Calculations on a single tantalum adatom on iridium (111) subjected to 1.5% in-plane biaxial compression with transition-state theory on RPBE with r²SCAN+rVV10's prefactor (remark: not checked against measurements) yield a rate per path of hopping in the easiest direction (25 °C) of 2900 s⁻¹, a rate per path of hopping in the easiest direction (100 °C) of 180000 s⁻¹, a rate per path of hopping in the easiest direction (250 °C) of 2e+07 s⁻¹ and a rate per path of hopping in the easiest direction (400 °C) of 2.8e+08 s⁻¹.
With transition-state theory on rev-vdW-DF2 with r²SCAN+rVV10's prefactor, we obtain for an isolated F atom on the clean (10-10) surface of wurtzite-phase ZnO (remark: the same calculation in r2SCAN+rVV10 missed its lab check on barriers) a rate per path of hopping in the easiest direction (25 °C) of 1.5e+07 s⁻¹, a rate per path of hopping in the easiest direction (100 °C) of 2.1e+08 s⁻¹, a rate per path of hopping in the easiest direction (250 °C) of 4.4e+09 s⁻¹ and a rate per path of hopping in the easiest direction (400 °C) of 2.4e+10 s⁻¹.